At the HSE06 level, the V(O) defect in bixbyite indium(III) oxide [Ia-3] (charge +1, spin 1/2, about C1 symmetry, nucleus: In with 6 O at 2.13 to 2.22 Å, 6.74 Å from the atom with the most spin) (remark: probably depends on the cell's size; the isotropic part lacks core polarization) shows an A(¹¹⁵In) principal value (smallest in magnitude) of 167 MHz, an indium-115 hyperfine tensor eigenvalue with the second-largest absolute value of 167 MHz and a largest-magnitude principal component of the indium-115 hyperfine interaction of 172 MHz.

According to HSE06, Ga on Zn's site next to a vacancy of In in InGaZnO4 [P2/m] (Ga and Zn ordered in rows, charge -1, spin 1/2, on the In site with 6 O at a mean 2.19 Å, about Cs symmetry, nucleus: In with 6 O at 2.11 to 2.29 Å, 3.97 Å from the atom with the most spin, mean of 2 alike) (remark: the isotropic part lacks core polarization) has an A(¹¹⁵In) principal value (smallest in magnitude) of -2.38 MHz, an indium-115 hyperfine tensor eigenvalue with the second-largest absolute value of -3.09 MHz and a largest-magnitude principal component of the indium-115 hyperfine interaction of -3.16 MHz.